Relaxed structures from a DFT study of interstitial H at the As core of the 90° Shockley partial in AlAs (F-43m)

They can include metastable forms and reference structures, such as a clean host or a free molecule. Learned potentials proposed many of the starting structures, and made any amorphous part.

The defect in the dipole's cell (Al288As288H, charge -1), relaxed in r2SCAN:
577
Lattice="19.6482 -19.728 0.0167 22.0094 19.728 -0.0284 0 0 16.0645" pbc="T T T"
As 10.991 -10.265 0.014
As 17.98 -10.269 0.005
Al 20.305 -9.448 0.006
As 20.345 -6.986 0.009
As 27.232 -6.995 0.01
Al 22.666 -6.156 0.011
Al 29.543 -6.211 0.029
Al 8.612 -6.126 0.012
As 8.519 -3.669 0.014
As 15.855 -3.691 -0.001
As 22.8 -3.694 0.013
As 29.607 -3.744 0.027
Al 3.818 -2.863 0.002
Al 18.217 -2.869 0.01
Al 25.128 -2.863 0.013
As 18.588 -0.427 0.007
Al 1.106 0.418 0.004
Al 7.933 0.403 0.036
Al 20.912 0.42 0.009
As 21.197 2.874 0.007
Al 23.529 3.71 0.011
Al 16.686 3.755 0.005
As 30.649 6.13 0.016
As 16.754 6.197 0.008
As 23.637 6.171 0.005
Al 19.05 7.002 0.004
Al 25.968 6.985 0.011
Al 32.989 6.973 -0.009
As 12.151 9.426 -0.003
As 19.067 9.455 0.003
As 26.001 9.451 -0.001
Al 14.462 10.195 0.013
Al 21.368 10.283 -0.006
Al 28.328 10.278 0.005
As 14.445 12.632 0.036
As 21.326 12.743 -0.017
As 28.301 12.744 -0.012
Al 23.633 13.569 -0.018
As 3.442 -0.416 0.066
Al 30.633 3.65 0.059
Al 31.932 -3.036 0.173
Al 13.973 0.615 0.256
As 32.519 -0.627 0.596
Al 11.649 0.607 1.363
As 34.813 -0.621 1.683
As 12.26 -3.578 1.857
As 10.966 2.933 1.922
As 16.975 -16.843 2.001
Al 19.289 -16.014 2.01
As 19.175 -13.556 2.011
As 26.065 -13.522 1.992
Al 14.477 -12.762 2.011
Al 21.487 -12.733 2.012
As 14.477 -10.279 2.008
As 21.456 -10.273 2.012
As 28.335 -10.271 2.003
Al 30.646 -9.509 2.018
Al 9.829 -9.403 2.028
Al 16.815 -9.447 2.015
Al 23.764 -9.44 2.015
As 30.635 -7.073 2.033
As 16.86 -6.978 2.021
As 23.798 -6.983 2.016
As 9.843 -6.909 2.018
Al 19.2 -6.158 2.02
Al 26.108 -6.165 2.017
Al 12.193 -6.062 1.95
As 5.033 -3.67 2.019
As 19.341 -3.696 2.027
As 26.217 -3.705 2.022
Al 35.164 -3.057 1.979
Al 21.686 -2.857 2.022
Al 28.532 -2.906 2.039
Al 14.703 -2.818 1.988
As 22.049 -0.409 2.01
As 28.835 -0.444 2.013
Al 4.647 0.425 2.05
Al 17.544 0.407 2.039
Al 24.419 0.419 1.99
Al 39.327 0.433 1.955
As 4.227 2.872 1.995
As 17.768 2.868 2.012
As 24.7 2.875 2.007
Al 34.192 3.58 1.992
Al 20.071 3.704 2.017
Al 27.07 3.666 2.026
Al 6.49 3.758 1.962
Al 13.233 3.795 1.973
As 27.144 6.142 2.012
As 34.151 6.08 1.989
As 13.295 6.231 2.008
As 20.179 6.164 2.012
Al 8.714 7.016 1.96
Al 15.604 6.985 2.016
Al 22.489 6.998 2.013
Al 29.488 6.956 2.041
As 15.613 9.428 2.028
As 29.516 9.445 2.013
As 22.523 9.461 2.004
Al 17.907 10.253 2.011
Al 24.84 10.289 2.004
As 17.867 12.708 2.005
As 24.812 12.755 1.993
Al 20.157 13.548 1.992
Al 27.133 13.593 1.997
As 20.041 16.006 1.972
Al 22.327 16.85 1.972
As 21.995 19.305 1.975
Al 32.949 -6.355 2.079
Al 7.359 -2.791 2.055
As 15.269 -0.423 2.066
As 31.757 2.81 2.098
As 32.928 -3.94 2.17
As 7.026 -0.342 2.177
Al 31.102 0.428 2.258
H 33.296 -0.706 3.683
As 11.793 -0.39 3.676
Al 11.203 -2.761 3.927
As 38.135 -0.425 3.908
Al 35.752 0.395 3.882
As 20.443 -16.849 4.016
Al 22.745 -16.02 4.023
As 15.674 -13.572 4.014
As 22.633 -13.562 4.02
Al 18.002 -12.742 4.018
Al 24.932 -12.733 4.016
As 10.992 -10.283 4.027
As 17.981 -10.279 4.018
As 24.892 -10.279 4.02
Al 20.305 -9.453 4.02
Al 27.195 -9.472 4.015
Al 13.315 -9.405 4.009
As 20.351 -6.992 4.021
As 27.196 -7.03 4.027
As 13.338 -6.914 3.99
Al 29.501 -6.267 4.042
Al 22.669 -6.154 4.024
Al 15.698 -6.125 4.026
Al 8.685 -6.009 4.029
As 36.28 -3.764 4.031
As 15.802 -3.658 4.037
As 22.807 -3.697 4.025
As 8.716 -3.493 4.034
Al 3.795 -2.872 4.017
Al 18.187 -2.855 4.027
Al 25.132 -2.861 4.041
As 3.446 -0.42 4.011
As 25.479 -0.416 4.025
Al 1.127 0.424 3.99
Al 14.09 0.39 4.04
Al 20.918 0.418 4.035
As 35.44 2.842 3.985
As 14.323 2.863 3.966
As 21.211 2.873 4.019
As 7.564 3.015 3.996
Al 16.622 3.684 4.01
Al 23.543 3.705 4.017
Al 37.782 3.692 3.975
Al 9.865 3.787 3.951
As 16.723 6.143 4.021
As 9.857 6.233 3.962
As 23.651 6.172 4.014
Al 12.155 7.019 4.01
Al 19.025 6.97 4.017
Al 25.981 6.997 4.015
Al 32.988 6.95 4.008
As 19.054 9.428 4.014
As 12.149 9.456 4.018
As 26.024 9.472 4.007
Al 14.465 10.207 4.044
Al 21.355 10.268 4.011
Al 28.355 10.317 4.013
As 21.316 12.729 4
As 28.362 12.805 4
Al 16.717 13.505 4.019
Al 23.622 13.558 3.997
As 23.5 16.017 3.983
Al 18.881 16.849 3.971
As 29.488 -3.838 4.068
As 18.575 -0.413 4.084
Al 27.843 0.362 4.136
As 28.214 2.829 4.054
Al 30.608 3.606 4.127
As 30.65 6.098 4.067
As 14.447 12.641 4.077
Al 31.767 -3.12 4.158
As 31.888 -0.68 4.274
Al 8.049 0.616 4.269
Al 10.368 0.604 5.382
Al 39.305 0.42 5.933
As 10.979 2.938 5.937
As 16.954 -16.853 6.014
Al 19.276 -16.025 6.022
As 19.167 -13.564 6.027
As 26.065 -13.52 6.037
Al 14.501 -12.736 6.023
Al 21.482 -12.74 6.029
As 14.487 -10.262 6.013
As 21.449 -10.279 6.03
As 28.34 -10.269 6.021
Al 30.648 -9.489 6.042
Al 9.828 -9.409 6.034
Al 16.822 -9.445 6.024
Al 23.757 -9.444 6.025
As 16.867 -6.983 6.02
As 23.79 -6.989 6.034
As 9.842 -6.914 6.032
Al 19.203 -6.163 6.026
Al 26.1 -6.171 6.038
Al 12.189 -6.064 6.018
As 5.011 -3.702 6.015
As 19.338 -3.706 6.024
As 12.249 -3.576 6.021
Al 21.678 -2.867 6.028
Al 35.133 -2.917 6.03
Al 7.324 -2.809 6.024
As 34.879 -0.45 5.979
As 22.027 -0.421 6.033
Al 24.35 0.425 6.021
As 4.218 2.877 6.02
As 17.744 2.861 6.023
As 24.68 2.881 6.03
Al 13.267 3.726 5.983
Al 20.061 3.689 6.021
Al 27.038 3.7 6.039
Al 34.247 3.657 6.034
Al 6.49 3.759 6.028
As 34.187 6.133 6.015
As 13.29 6.179 6.003
As 20.173 6.153 6.023
As 27.13 6.168 6.03
Al 8.718 7.013 5.981
Al 15.594 6.968 6.03
Al 22.486 6.986 6.02
As 15.611 9.414 6.047
As 22.519 9.449 6.016
As 29.511 9.456 6.026
Al 17.908 10.238 6.022
Al 24.837 10.275 6.014
As 17.876 12.69 6.014
As 24.802 12.738 6.003
Al 20.158 13.553 6.005
Al 27.122 13.57 6.002
As 20.04 16.016 5.984
Al 22.329 16.857 5.989
As 22.011 19.317 5.967
As 30.642 -7.05 6.054
Al 32.946 -6.288 6.1
As 26.206 -3.722 6.051
Al 14.663 -2.797 6.064
Al 28.494 -2.83 6.068
As 29.074 -0.477 6.055
As 6.753 -0.41 6.099
Al 4.481 0.415 6.056
Al 17.375 0.414 6.077
As 31.913 2.781 6.138
Al 29.475 6.973 6.052
As 32.916 -3.851 6.164
As 14.989 -0.35 6.188
Al 32.537 0.381 6.38
As 10.224 -0.406 7.679
Al 10.839 -2.786 7.934
Al 27.799 0.374 7.911
Al 36 0.409 7.921
As 20.434 -16.853 8.032
Al 22.733 -16.022 8.039
As 15.679 -13.555 8.034
As 22.633 -13.56 8.037
Al 18.006 -12.733 8.037
Al 24.923 -12.698 8.031
As 10.985 -10.278 8.045
As 17.978 -10.27 8.037
As 24.897 -10.249 8.034
Al 27.208 -9.451 8.029
Al 13.32 -9.435 8.025
Al 20.302 -9.45 8.037
As 13.365 -6.96 8.005
As 20.338 -6.989 8.041
As 27.226 -7.001 8.042
Al 15.716 -6.152 8.031
Al 22.658 -6.159 8.04
Al 8.612 -6.127 8.042
As 36.284 -3.799 8.008
As 8.52 -3.67 8.044
As 15.849 -3.695 8.029
As 22.778 -3.701 8.045
Al 3.819 -2.863 8.033
Al 18.21 -2.874 8.037
Al 25.097 -2.859 8.036
As 18.576 -0.431 8.031
As 25.439 -0.413 8.033
As 38.295 -0.435 7.984
Al 1.111 0.418 8.036
Al 20.894 0.419 8.024
As 28.196 2.835 8.036
As 35.475 2.838 8.032
As 7.628 2.879 8.008
As 21.195 2.872 8.034
As 14.403 3.013 8.017
Al 23.526 3.707 8.034
Al 37.795 3.712 8.008
Al 9.883 3.768 7.951
Al 16.688 3.752 8.034
As 9.854 6.212 7.983
As 16.756 6.194 8.038
As 23.635 6.169 8.034
Al 12.16 6.985 8.011
Al 19.052 6.999 8.033
Al 25.965 6.988 8.038
Al 32.976 6.955 8.021
As 12.154 9.425 8.02
As 19.069 9.452 8.032
As 26 9.453 8.029
Al 21.369 10.281 8.024
Al 28.328 10.276 8.034
As 21.327 12.741 8.014
As 28.301 12.743 8.018
Al 16.722 13.483 8.019
Al 23.634 13.567 8.012
As 23.518 16.026 7.997
Al 18.889 16.827 8.001
Al 29.533 -6.211 8.059
As 29.585 -3.759 8.062
As 3.446 -0.416 8.097
Al 7.933 0.404 8.066
Al 30.594 3.589 8.101
As 30.643 6.087 8.054
Al 14.458 10.215 8.054
As 14.434 12.66 8.092
Al 31.893 -3.033 8.229
Al 13.975 0.613 8.285
As 32.429 -0.624 8.707
Al 11.651 0.606 9.393
As 34.742 -0.619 9.755
As 12.259 -3.579 9.889
As 16.982 -16.842 10.033
Al 19.294 -16.012 10.042
As 19.175 -13.555 10.042
As 26.065 -13.524 10.022
Al 14.472 -12.764 10.043
Al 21.487 -12.734 10.044
As 14.473 -10.281 10.04
As 21.452 -10.276 10.043
As 28.337 -10.276 10.032
Al 16.811 -9.45 10.046
Al 30.653 -9.524 10.043
Al 23.76 -9.445 10.046
As 30.643 -7.093 10.049
As 23.788 -6.99 10.047
As 9.842 -6.91 10.048
Al 26.098 -6.177 10.045
Al 12.192 -6.063 9.981
As 5.035 -3.67 10.05
As 26.188 -3.719 10.044
Al 35.145 -3.043 10.024
Al 14.702 -2.819 10.02
As 28.778 -0.462 9.987
Al 24.308 0.435 10.022
Al 39.353 0.435 9.996
As 4.227 2.87 10.026
As 10.967 2.932 9.953
As 17.768 2.864 10.043
As 24.677 2.883 10.047
Al 34.184 3.582 10.033
Al 20.07 3.7 10.047
Al 27.046 3.685 10.045
Al 6.49 3.756 9.993
Al 13.234 3.793 10.004
As 34.142 6.081 10.023
As 13.295 6.23 10.038
As 20.179 6.161 10.042
As 27.133 6.156 10.048
Al 8.715 7.012 9.991
Al 15.605 6.982 10.045
Al 22.488 6.997 10.042
As 29.515 9.442 10.042
As 22.523 9.46 10.035
Al 17.91 10.248 10.041
Al 24.84 10.29 10.035
As 17.873 12.701 10.034
As 24.813 12.755 10.024
Al 20.162 13.543 10.024
Al 27.134 13.594 10.027
As 20.049 16.002 10.005
Al 22.334 16.847 10.005
As 22.014 19.303 10.012
Al 9.827 -9.404 10.056
As 16.853 -6.981 10.053
Al 32.934 -6.312 10.139
Al 19.192 -6.163 10.05
As 19.322 -3.701 10.06
Al 21.661 -2.863 10.051
Al 28.497 -2.922 10.058
Al 7.361 -2.791 10.086
As 15.268 -0.424 10.098
As 21.973 -0.41 10.054
Al 4.651 0.425 10.081
Al 17.543 0.403 10.071
Al 29.483 6.952 10.064
As 15.615 9.425 10.056
As 7.029 -0.342 10.208
As 31.75 2.768 10.156
As 32.891 -3.877 10.261
Al 31.028 0.397 10.447
As 11.795 -0.39 11.708
As 38.133 -0.423 11.929
Al 35.75 0.415 11.861
As 20.446 -16.85 12.048
As 15.677 -13.565 12.045
Al 18.005 -12.739 12.048
Al 24.93 -12.74 12.047
As 17.98 -10.278 12.05
Al 27.189 -9.493 12.044
Al 13.315 -9.403 12.041
As 13.337 -6.913 12.023
As 29.484 -3.922 12.047
As 36.291 -3.776 12.049
Al 3.8 -2.873 12.049
Al 25.102 -2.875 12.05
Al 11.204 -2.761 11.959
As 3.456 -0.421 12.045
As 25.384 -0.419 12.041
Al 1.14 0.425 12.025
Al 27.692 0.408 11.966
As 14.323 2.862 11.999
As 35.453 2.857 12.014
As 7.563 3.014 12.028
Al 16.623 3.679 12.042
Al 37.795 3.7 12.003
Al 9.865 3.784 11.983
As 16.724 6.138 12.05
As 9.857 6.23 11.994
Al 12.156 7.014 12.042
Al 19.027 6.966 12.049
Al 25.975 7.006 12.05
Al 32.985 6.96 12.038
As 19.057 9.424 12.044
As 26.022 9.479 12.042
Al 21.358 10.265 12.043
Al 28.354 10.32 12.041
As 21.321 12.725 12.031
As 28.362 12.808 12.03
Al 16.725 13.495 12.047
Al 23.626 13.557 12.03
As 23.506 16.015 12.015
Al 18.887 16.85 11.997
Al 22.747 -16.022 12.055
As 22.631 -13.566 12.052
As 10.99 -10.276 12.059
As 24.885 -10.29 12.05
Al 20.303 -9.455 12.051
As 27.184 -7.054 12.053
As 20.344 -6.995 12.053
Al 29.5 -6.339 12.057
Al 22.66 -6.161 12.053
Al 15.697 -6.125 12.059
Al 8.686 -6.008 12.06
As 15.798 -3.658 12.072
As 22.784 -3.703 12.055
As 8.716 -3.492 12.066
Al 18.181 -2.856 12.065
As 18.558 -0.413 12.129
Al 14.091 0.389 12.074
Al 20.892 0.423 12.089
As 28.203 2.84 12.074
As 21.201 2.876 12.058
Al 23.53 3.716 12.053
As 30.644 6.106 12.097
As 23.645 6.181 12.05
As 12.15 9.45 12.051
Al 14.466 10.199 12.07
As 14.454 12.634 12.102
Al 30.614 3.619 12.154
Al 31.7 -3.052 12.262
Al 8.049 0.615 12.301
As 31.181 -0.632 12.778
Al 10.368 0.603 13.415
As 28.892 -0.612 13.843
As 34.842 -0.483 13.894
Al 39.311 0.421 13.949
As 16.96 -16.852 14.042
As 14.492 -10.251 14.045
As 5.012 -3.702 14.05
Al 28.473 -3.033 14.047
Al 35.133 -2.949 14.035
As 10.978 2.937 13.97
Al 13.266 3.726 14.016
As 13.289 6.179 14.038
As 34.197 6.162 14.043
Al 8.717 7.008 14.014
As 17.883 12.683 14.042
As 24.803 12.739 14.039
Al 20.163 13.55 14.035
Al 27.123 13.57 14.035
As 20.047 16.014 14.009
Al 22.334 16.857 14.018
As 22.015 19.316 13.994
Al 19.281 -16.024 14.054
As 19.166 -13.564 14.059
As 26.063 -13.523 14.07
Al 14.512 -12.722 14.054
Al 21.481 -12.743 14.061
As 21.445 -10.283 14.062
As 28.339 -10.275 14.054
Al 23.753 -9.455 14.057
Al 30.649 -9.503 14.078
Al 9.829 -9.403 14.066
Al 16.827 -9.439 14.057
As 30.642 -7.065 14.088
As 16.87 -6.978 14.054
As 23.777 -7.001 14.063
As 9.842 -6.91 14.065
Al 32.947 -6.311 14.118
Al 19.206 -6.16 14.061
Al 26.089 -6.208 14.064
Al 12.19 -6.062 14.052
As 26.161 -3.757 14.067
As 19.341 -3.703 14.061
As 12.249 -3.574 14.055
Al 21.68 -2.865 14.067
Al 7.325 -2.809 14.058
Al 14.663 -2.795 14.1
As 6.754 -0.41 14.133
As 22.03 -0.417 14.078
Al 4.483 0.415 14.092
Al 17.371 0.416 14.122
Al 24.349 0.44 14.065
As 4.218 2.876 14.054
As 17.742 2.863 14.06
As 24.675 2.89 14.065
Al 20.057 3.692 14.061
Al 27.03 3.704 14.06
Al 34.273 3.696 14.056
Al 6.49 3.756 14.062
As 20.171 6.156 14.06
As 27.13 6.17 14.062
Al 15.596 6.96 14.058
Al 22.484 6.989 14.058
Al 29.471 6.989 14.079
As 15.615 9.403 14.071
As 22.519 9.452 14.052
As 29.509 9.468 14.056
Al 17.911 10.232 14.052
Al 24.837 10.277 14.05
As 32.919 -3.873 14.179
As 14.986 -0.349 14.226
As 31.945 2.832 14.167
Al 32.622 0.447 14.42
As 10.224 -0.405 15.713
Al 35.98 0.401 15.861
As 13.369 -6.954 16.038
As 36.291 -3.805 16.021
Al 10.838 -2.786 15.968
As 25.56 -0.415 16.009
As 38.281 -0.435 15.987
Al 27.94 0.419 16
As 35.476 2.832 16.045
As 7.627 2.879 16.042
As 28.242 2.864 16.044
Al 37.799 3.708 16.035
Al 9.882 3.768 15.985
As 9.852 6.212 16.018
Al 12.158 6.985 16.047
Al 16.726 13.475 16.043
As 23.516 16.028 16.031
Al 18.893 16.827 16.02
As 20.433 -16.853 16.066
Al 22.733 -16.021 16.073
As 15.681 -13.556 16.065
As 22.633 -13.559 16.07
Al 18.008 -12.732 16.07
Al 24.923 -12.697 16.064
As 24.899 -10.247 16.067
Al 13.326 -9.427 16.059
Al 27.21 -9.449 16.062
Al 15.72 -6.147 16.065
As 14.402 3.014 16.052
